Calculated properties

wurtzite zinc monoxide in P6$_3$mc, no. 186, $\mathrm{Ag_{Zn}}$–$\mathrm{N_{O}}$, charge -1, spin 1/2, about C3v symmetry, nucleus: Zn with 1 N at 1.92 Å and 3 O at 1.99 to 2.02 Å, 1.92 Å from the atom with the most spin, mean of 3 alike | DFT-HSE06 (remark: the isotropic part lacks core polarization) | ⁶⁷Zn principal hyperfine coupling constant (smallest in magnitude) -17.2 MHz | intermediate-magnitude principal value of the ⁶⁷Zn hyperfine tensor -18.6 MHz | zinc-67 hyperfine interaction along the principal axis of strongest coupling -23.4 MHz
bixbyite In2O3 in Ia-3, Zn on In's site next to Zn on In's site, charge -1, spin 1/2, on the In site with 6 O at a mean 2.18 Å and the In site with 6 O at a mean 2.19 Å, about C1 symmetry, nucleus: Zn with 6 O at 2.07 to 2.25 Å, part of the defect, 2.07 Å from the atom with the most spin | DFT-HSE06 (remark: this charge is never the stable one; the isotropic part lacks core polarization) | ⁶⁷Zn principal hyperfine coupling constant (smallest in magnitude) -21.9 MHz | intermediate-magnitude principal value of the ⁶⁷Zn hyperfine tensor -25.6 MHz | zinc-67 hyperfine interaction along the principal axis of strongest coupling -28.2 MHz